Simulation summary

BaCaNb2O6 in P4/mmm (+1.5% biaxial strain in the (110) plane) was studied in SCAN, where its density of states within about 0.2 eV of the Fermi level equals 0.256 states/eV per atom.
Within DFT (r2SCAN), Sc<sub>2</sub>AlP<sub>3</sub> in P-6m2, hexagonal (at 7.5 GPa) is found to have a density of states within about 0.2 eV of the Fermi level of 0.159 states/eV per atom.
Within DFT (LDA), Fe<sub>2</sub>Co<sub>3</sub>Pt<sub>3</sub> in P4mm, tetragonal (-1% uniaxial strain along [100]) is found to have a density of states within about 0.2 eV of the Fermi level of 0.886 states/eV per atom, a spin polarisation near the Fermi level of -26.67 % and a largest spin moment on one atom of 2.920 μB.
Within DFT-PBEsol, AlCu in Pm-3m, cubic (started as P4/mmm) is found to have a density of states within about 0.2 eV of the Fermi level of 0.322 states/eV per atom, a mean Fermi velocity of 8.945 10⁵ m/s and an energy relative to the CsCl type structure of 0.030 meV/atom.
A sheet of GeBiGaTe4 was studied in DFT-PBEsol, where its density of states within about 0.2 eV of the Fermi level equals 0.379 states/eV per atom.
VHfTaS<sub>6</sub> in P3m1, trigonal (+1% uniaxial strain along [1-100]) was studied in PBE+D3(BJ), where its density of states within about 0.2 eV of the Fermi level equals 0.349 states/eV per atom, its spin polarisation near the Fermi level equals 39.02 %, its largest spin moment on one atom equals 1.116 μB, its energy relative to the unstrained cell equals 0.746 meV/atom and its uniaxial stress, positive in tension equals 1.362 GPa.
MnNi2SnS6 in Cm (+3% biaxial strain in the (001) plane, other dimensions held) was studied in DFT (LDA), where its density of states within about 0.2 eV of the Fermi level equals 0.543 states/eV per atom.
Sr2HfNbO6 in P4/mmm was studied in DFT-PBE, where its density of states within about 0.2 eV of the Fermi level equals 0.214 states/eV per atom.
Within r2SCAN+SOC, RbYAg<sub>8</sub> in C2/m, monoclinic is found to have a density of states within about 0.2 eV of the Fermi level of 0.303 states/eV per atom.
Within PBE+rVV10L, HfZrCrN<sub>3</sub> in Imm2, orthorhombic (at 2 GPa) (remark: doubtful) is found to have a density of states within about 0.2 eV of the Fermi level of 0.424 states/eV per atom.
Li<sub>2</sub>Be<sub>2</sub>CTe in P4mm, tetragonal was studied in DFT (LDA), where its density of states within about 0.2 eV of the Fermi level equals 0.174 states/eV per atom.
Within PBEsol+U, WTiO<sub>4</sub> in I-4m2, tetragonal (+1.5% biaxial strain in the (001) plane) is found to have a density of states within about 0.2 eV of the Fermi level of 0.347 states/eV per atom.